Computed values

We ran TASK on Li2PtGa (F-43m) (remark: not checked against measurements) and found that its ballistic-limit conductance per cross-sectional area, current crossing the (001) plane is 0.893 ×10¹⁵ S/m², its ballistic-limit conductance per cross-sectional area, current crossing the (110) plane is 0.847 ×10¹⁵ S/m², its ballistic-limit conductance per cross-sectional area, current crossing the (111) plane is 0.843 ×10¹⁵ S/m² and its average Sharvin conductance per unit area over all plane orientations is 0.861 ×10¹⁵ S/m². When HfOsP (P-62m) (crystal structure from r2SCAN) is calculated with DFT-HSE06, the Fermi velocity averaged over the Fermi surface is 3.88 ×10⁵ m/s.